Calculated properties

We ran r2SCAN on KPuO(PO4) [C2/c] and found that its electron band mass is 4.20 m_e.